{"compound": "Pd6Cu6In2Sn", "space_group": "C2/m", "method": "PET-MAD-S 1.6 (machine-learned potential)", "incompressibility [GPa]": 123}